[transition-state theory on RPBE with r2SCAN+rVV10's prefactor] a single Ru adatom on W(110) with Ga in a quarter of its top layer (remark: not checked against measurements; the added element's arrangement is assumed; the prefactor is assumed, and may be tenfold off): site-exchange rate per path with a top-layer atom, 25 °C = 0.00092 s⁻¹, site-exchange rate per path with a top-layer atom, 100 °C = 1.1 s⁻¹, site-exchange rate per path with a top-layer atom, 250 °C = 3300 s⁻¹, site-exchange rate per path with a top-layer atom, 400 °C = 280000 s⁻¹